Computed values

At the r2SCAN+D3(BJ)-ATM level, the (110) facet of ordered Mg0.5Zn0.5La (Fm-3m, No. 225) (8.0 Å thick layer) shows a surface energy of 0.9 J/m2.
At the HSE06 hybrid DFT level, the (10-11) facet of Sc2 Te3 (R-3c, No. 167) (8.9 Å thick layer) (remark: doubtful: it includes the strain energy of another functional's geometry) shows a surface energy of 0.7 J/m2.
At the GGA-PBEsol level, the (100) facet of Mn2 Ni4 Zn3 (C2/m, No. 12) (11.2 Å thick layer) shows a surface energy of 2.1 J/m2.
At the GGA-PBEsol level, the (110) facet of Co1 Fe2 Ni2 Pt1 (P4mm, No. 99) (7.3 Å thick layer) shows a surface energy of 2.5 J/m2.
At the GGA-PBEsol level, the (010) surface of PbSO3 (P21/m) (8.0 Å film) shows a surface energy of 0.4 J/m2.
According to r2SCAN+SOC, the (10-10) surface of LaRuIn (P-62m) (19.3 Å film) (remark: doubtful: it includes the strain energy of another functional's geometry) has a surface energy of 1.0 J/m2.
According to r2SCAN+rVV10, the (010) surface of Ag2NiGaF8 (Cmmm) (7.4 Å film) (remark: doubtful: it includes the strain energy of another functional's geometry) has a surface energy of 0.3 J/m2.
At the r2SCAN meta-GGA level, the (100) surface of Rh5Pt2 (I4/mmm) (4.0 Å film) shows a surface energy of 2.5 J/m2.
At the GGA-PBEsol level, the (100) facet of Cu1 Fe1 O1 (P4/nmm, No. 129) (11.3 Å thick layer) (remark: not the ground state; doubtful: the cell, or its vacuum, may be too small for this result) shows a surface energy of 1.0 J/m2.
At the DFT-LDA level, the (100) facet of Ru5 V3 (Pbam, No. 55) (13.0 Å thick layer) (remark: doubtful: it includes the strain energy of another functional's geometry) shows a surface energy of 3.4 J/m2.
According to r2SCAN+SOC, the (100) facet of Al8 Mo2 W1 (C2/m, No. 12) (9.0 Å thick layer) (remark: doubtful: it includes the strain energy of another functional's geometry) has a surface energy of 2.4 J/m2.
According to HSE12, the (010) surface of MnFe2Co8Ni (Cmm2) (10.5 Å film) (remark: doubtful: it includes the strain energy of another functional's geometry) has a surface energy of 1.3 J/m2.
At the r2SCAN+rVV10 level, the (100) facet of In5 Ti2 (P4/mbm, No. 127) (5.0 Å thick layer) shows a surface energy of 1.4 J/m2.
According to r2SCAN+SOC, the (11-20) facet of Ge2 Pt2 Zn1 (P-3m1, No. 164) (8.6 Å thick layer) has a surface energy of 0.8 J/m2.
At the HSE12s level, the (100) surface of RbBaBr3 (Pmmn) (7.3 Å film) (remark: doubtful: it includes the strain energy of another functional's geometry) shows a surface energy of 0.2 J/m2.
At the GGA-PBEsol level, the (100) facet of Ag2 Ca1 Mg5 (Immm, No. 71) (9.0 Å thick layer) shows a surface energy of 0.8 J/m2.
At the AM05 level, the (100) facet of Cs2 F5 O1 V1 (I4mm, No. 107) (12.4 Å thick layer) shows a surface energy of 0.1 J/m2.
According to PET-OMat-S (machine-learned potential), the (11-20) facet of Ag3 Co1 Cu2 (P3m1, No. 156) (4.1 Å thick layer) has a surface energy of 1.1 J/m2.
At the PET-OMAD-S (machine-learned potential) level, the (100) facet of Au1 Hf2 Pt1 (P2_1/m, No. 11) (10.2 Å thick layer) shows a surface energy of 1.7 J/m2.
According to HSE03, the (110) facet of ordered BeSe0.5Te0.5 (I-42d, No. 122) (5.7 Å thick layer) (remark: doubtful: it includes the strain energy of another functional's geometry) has a surface energy of 0.5 J/m2.
According to DFT-LDA, the (110) facet of Ga3 Ti2 (P4/m, No. 83) (17.6 Å thick layer) (remark: doubtful: it includes the strain energy of another functional's geometry) has a surface energy of 2.3 J/m2.
At the TM level, the (110) facet of Fe1 Lu1 N1 O1 (P4/mmm, No. 123) (6.9 Å thick layer) (remark: doubtful: it includes the strain energy of another functional's geometry) shows a surface energy of 1.1 J/m2.
According to PBEsol+D3(BJ), the (10-11) facet of Ca1 Mg3 (P6_3/mmc, No. 194) (15.7 Å thick layer) (remark: doubtful: it includes the strain energy of another functional's geometry) has a surface energy of 0.9 J/m2.
According to r2SCAN+SOC, the (010) facet of Ir5 Ti1 (Cmmm, No. 65) (11.6 Å thick layer) has a surface energy of 2.8 J/m2.